{"formula": "CsN3", "sg": "P4/mmm", "xc": "PBEsol", "static εr": 6.8}
{"formula": "Ni3Ge", "sg": "P63/mmc", "case": "-2.4% uniaxial strain along [1-100]", "xc": "r2SCAN", "average volume per atom [Å³/atom]": 10.9}
{"formula": "PNO", "sg": "Cc", "case": "(001) biaxial strain, ε∥ = +3%, ε⊥ = 0", "xc": "LDA", "strain energy Es [meV/atom]": 6.655, "average in-plane stress (σxx + σyy)/2 (tensile > 0) [GPa]": 2.862}
{"formula": "Ag4Ni", "sg": "C2/m", "xc": "r2SCAN", "calculated E_gap [eV]": 0.00}
{"formula": "Y6WO12", "sg": "R-3", "case": "+1.2% [0001] uniaxial strain", "xc": "PET-MAD-S 1.6 (machine-learned potential)", "lowest q = 0 optical phonon frequency ν_opt (minus sign if imaginary) [cm-1]": 112.1}
{"formula": "Cd3PBrI2", "sg": "Pm", "xc": "PET-MAD-S 1.6+D3(BJ) (machine-learned potential)", "average volume per atom [Å³/atom]": 34.2}
{"formula": "Pb6S2SeTe3", "sg": "C2/m", "xc": "r2SCAN", "average volume per atom [Å³/atom]": 31.0}
{"formula": "SrMgAl4", "sg": "P6/mmm", "case": "-2% [11-20] uniaxial strain", "xc": "rVV10", "remark": "doubtful: the k-mesh, or the interpolation on it, may be too coarse", "average volume per atom [Å³/atom]": 22.5}
{"formula": "Ni8AgAu", "sg": "P2/m", "xc": "SevenNet-0 (machine-learned potential)", "Voigt–Reuss–Hill shear modulus [GPa]": 47.24, "Hill-averaged Young's modulus [GPa]": 128.2, "maximum zone-centre vibrational frequency of the computational cell [cm-1]": 305.2, "excess enthalpy over a mechanical mixture of R-3m Ni4Ag and R-3m Ni4Au [meV/atom]": -10.46, "ν_VRH": 0.357, "longitudinal sound speed in the polycrystalline material [km s⁻¹]": 4.533}
{"formula": "rock-salt CaO", "sg": "Fm-3m", "case": "+0.8% [110] uniaxial strain", "xc": "LDA", "strain energy Es [meV/atom]": 0.531, "longitudinal stress in uniaxial tension (+) or compression (−) [GPa]": 1.630}
{"formula": "Mg4ScAg", "sg": "P4/mmm", "xc": "MACE-MPA-0 (machine-learned potential)", "formation energy from the elements [eV per atom]": -0.10}
{"formula": "ordered RaBe2As0.5P1.5", "sg": "Amm2", "xc": "PBEsol", "remark": "doubtful: the gap is so narrow that the bands may be inverted", "average electron effective mass [m0]": 0.49}